Compound; Symmetry; Functional; Result
B27 Bi8 F9 O36; P1; r2SCAN+rVV10; incompressibility 41 GPa
Mn4 Sc1 Zr1; P-3m1; r²SCAN; E_form -0.15 eV atom⁻¹